Compound  Symmetry  Case  Theory  Electron affinity [eV]  expt.
SrCd2As2  P-3m1  (0001) surface, ending in Cd over As, from the bulk band edges  HSE06  3.34  -
SrAg2MnV2O8  No. 15  (10-2) facet, O termination above O, O and V, from the bulk band edges  r2SCAN+U  3.88  -
Ca3Sn2O7  No. 36  (100) facet, O termination above Ca, from the bulk band edges  HSE06  1.42  -
K2Zn2Si8O19  No. 5  (20-1) facet, O termination above Zn and O, from the bulk band edges  r²SCAN  2.99  -
orthorhombic BaTiO3  -  (100) facet, a half-occupied layer of BaO termination above TiO2, from the bulk band edges  r²SCAN  1.44  BaTiO3 (P4mm): electron affinity = 3.82 eV
Ba6PtRu2O12Cl2  No. 164  (10-10) facet, Ba3OCl termination above O, from the bulk band edges  r²SCAN  2.16  -
ordered Ba0.25Sr0.75O  No. 221  (210) facet, BaSrO2 termination above Sr2O2, from the bulk band edges  HSE06  -0.04  -
Zn2Mo3O8  No. 186  (10-10) facet, 2 O termination above Zn2O2, from the bulk band edges  HSE06  4.08  Zn2Mo3O8 (P63mc): electron affinity = 4.4 eV (polycrystalline film, from UPS valence band edge and optical gap)
BaCa2Te3  P-3m1  (10-10) surface, ending in half a plane of BaTe over CaTe, from the bulk band edges  r2SCAN+rVV10  2.69  -
SnSe5  No. 12  (40-1) facet, Se termination above Se, Sn and Se, from the bulk band edges  r2SCAN+rVV10  5.65  -
Zr6O11  No. 25  (011) facet, O termination above 2 Zr, from the bulk band edges  r²SCAN  2.84  -
Mg2Cd2Te3Se  C2  (11-1) surface, ending in MgCdTeSe over Mg, from the bulk band edges  HSE06  3.62  -
ordered Sn0.25Ge0.75O2  No. 71  (010) facet, 2 O termination above SnGe3O4, from the bulk band edges  HSE06  6.00  -
Ba2As2S5  Pca21  (100) surface, ending in S (out of AsS) over As (out of AsS), S, S, Ba2S, As2S, S, Ba2S, S, S, AsS, AsS, S, S, Ba2S, S, As2S, Ba2S, S, S, AsS, AsS and S, from the bulk band edges  HSE06  3.65  -
ordered Hg0.5Zn0.5S  No. 115  (001) facet, a half-occupied layer of Hg termination above S, from the bulk band edges  r²SCAN  4.66  -
BaIr2Si9  C2/c  (001) surface, ending in Si over 2 Si, from the bulk band edges  r²SCAN  3.91  -
Mn2O(BO3)  No. 14  (11-1) facet, O termination above OB, from the bulk band edges  HSE06  3.22  -
SrAgSF  No. 129  (102) facet, AgF termination above S, from the bulk band edges  r²SCAN  2.98  -
SrS3  No. 113  (100) facet, S termination above SrS, from the bulk band edges  HSE06  3.70  -
Y3Ga5O12  No. 230  (100) facet, a half-occupied layer of YGa termination above 2 O, from the bulk band edges  r²SCAN  2.55  -
Ba2GdCl7  No. 14  (001) facet, Cl termination above Ba, Cl and Cl, from the bulk band edges  HSE06  1.51  -
Y2CuO4  No. 64  (100) facet, a half-occupied layer of CuO2 termination above Y, from the bulk band edges  HSE06  4.02  -
BaSO4  Pnma  (101) surface, ending in Ba over 2 O, from the bulk band edges  HSE06  -1.46  -
ZnIn3AsTe4  No. 1  (2-10) facet, Te termination above ZnIn3AsTe3, from the bulk band edges  HSE06  4.21  -
orthorhombic perovskite ScCrO3  -  (121) facet, O termination above 2 O, O, O, Sc and Sc, from the bulk band edges  r2SCAN+U  3.31  -
GdOF  No. 166  (01-12) facet, OF termination above Gd, from the bulk band edges  r²SCAN  1.72  -
Na3SbO3  No. 217  (110) facet, Na termination above O and Sb, from the bulk band edges  r²SCAN  1.02  -
AgZn2InS4  No. 121  (110) facet, Zn2S2 termination above AgInS2, from the bulk band edges  HSE06  4.50  -
Y2OS2  No. 14  (001) facet, S termination above S and O, from the bulk band edges  r²SCAN  3.43  -
Ba2CoO4  Pnma  (100) surface, ending in O (out of BaO) over Ba (out of BaO) and Ba, from the bulk band edges  r2SCAN+U  2.04  -
NiSnTeO6  No. 163  (10-10) facet, NiO2 (out of NiTeO4) termination above TeO2 (out of NiTeO4) and Sn2O4, from the bulk band edges  r2SCAN+U  6.17  -
ordered Cd0.25Zn0.75O  No. 31  (110) facet, CdO termination above ZnO, from the bulk band edges  HSE06  4.55  -